Computed values

PBEsol+DMFT gives TiAg5 in Cmmm, orthorhombic a largest long-lived d-shell local moment in the paramagnetic state of 1.115 Bohr magnetons, a maximum equal-time d-shell moment of 1.933 Bohr magnetons and a quasiparticle mass enhancement factor m*/mb of 1.890.
PBEsol+DMFT gives Mn3Pd5 in P2/m, monoclinic a largest long-lived d-shell local moment in the paramagnetic state of 3.980 Bohr magnetons and a maximum equal-time d-shell moment of 4.069 Bohr magnetons.
PBEsol+DMFT predicts that Ni4Pt4Cu in I4/mmm (-1.5% biaxial strain in the (110) plane) has a largest long-lived d-shell local moment in the paramagnetic state of 0.360 Bohr magnetons, a maximum equal-time d-shell moment of 1.046 Bohr magnetons and a quasiparticle mass enhancement factor m*/mb of 1.764.
PBEsol+DMFT gives B2 CoGa in Pm-3m (-0.75% biaxial strain in the (111) plane) a largest long-lived d-shell local moment in the paramagnetic state of 0.206 Bohr magnetons, a maximum equal-time d-shell moment of 1.366 Bohr magnetons and a quasiparticle mass enhancement factor m*/mb of 1.470.
PBEsol+DMFT predicts that MgVO2 in C2/m, monoclinic has a largest long-lived d-shell local moment in the paramagnetic state of 2.859 Bohr magnetons and a maximum equal-time d-shell moment of 2.946 Bohr magnetons.
PBEsol+DMFT gives Ti5Cu6Al in Immm, orthorhombic (biaxially strained by +0.8% in the (010) plane) a largest long-lived d-shell local moment in the paramagnetic state of 0.744 Bohr magnetons, a maximum equal-time d-shell moment of 1.764 Bohr magnetons and a quasiparticle mass enhancement factor m*/mb of 1.527.
PBEsol+DMFT predicts that Fe3Al in Fm-3m (+1% biaxial strain in the (111) plane) has a largest long-lived d-shell local moment in the paramagnetic state of 2.230 Bohr magnetons and a maximum equal-time d-shell moment of 2.553 Bohr magnetons.
PBEsol+DMFT predicts that Mn2STe in I-42d, tetragonal (remark: not the ground state) has a largest long-lived d-shell local moment in the paramagnetic state of 4.801 Bohr magnetons and a maximum equal-time d-shell moment of 4.821 Bohr magnetons.
PBEsol+DMFT gives TiPtGe in P42/mmc a largest long-lived d-shell local moment in the paramagnetic state of 0.168 Bohr magnetons, a maximum equal-time d-shell moment of 1.614 Bohr magnetons and a quasiparticle mass enhancement factor m*/mb of 1.175.
PBEsol+DMFT predicts that Pt2NiSi3 in R3m, rhombohedral has a largest long-lived d-shell local moment in the paramagnetic state of 0.061 Bohr magnetons, a maximum equal-time d-shell moment of 0.987 Bohr magnetons and a quasiparticle mass enhancement factor m*/mb of 1.138.
PBEsol+DMFT predicts that Cs2RuI6 in Fm-3m, cubic has a largest long-lived d-shell local moment in the paramagnetic state of 1.833 Bohr magnetons and a maximum equal-time d-shell moment of 2.195 Bohr magnetons.
PBEsol+DMFT gives ZrNi4Sb in F-43m, cubic (+2.4% biaxial strain in (001), no Poisson relaxation) a largest long-lived d-shell local moment in the paramagnetic state of 0.142 Bohr magnetons, a maximum equal-time d-shell moment of 1.012 Bohr magnetons and a quasiparticle mass enhancement factor m*/mb of 1.625.